formula, symmetry, system, theory, 50% quantile of the κ_L-weighted phonon frequency distribution [cm-1], 90% quantile of the κ_L-weighted phonon frequency distribution [cm-1]
Cr1 F5 Rb2, Pnma, T/K = 300, r2SCAN+U, 43, 236
Ba1 La2 Mn1 Se5, I4/mcm, T/K = 600, r2SCAN+rVV10, 34, 121